First-principles data

crystal, space group, method, remark, hole effective mass (harmonic mean over directions) [m0]
AsSF, P21, LDA, -, 0.762
C38H52N2Se2, P-1, rVV10, -, 1.620
SrZrSbPO8, Cm, AM05, doubtful, 4.470
Sn4Hg2S3Te3, Pm, r²SCAN, -, 0.390